formula	symmetry	theory	remark	highest phonon wavenumber at q = 0 (without LO–TO splitting) [cm^-1]
Ti2TaAl9	C2/m	DFT-PBEsol	without LO-TO splitting	381
Mg2Y6C	C2/m	PET-MAD-S 1.6 (machine-learned potential)	doubtful; without LO-TO splitting	425
Sn3Si6C	Imm2	PET-MAD-S 1.6 (machine-learned potential)	without LO-TO splitting	500
GaBP2	P3m1	PET-OMat-S+D3(BJ) (machine-learned potential)	without LO-TO splitting	734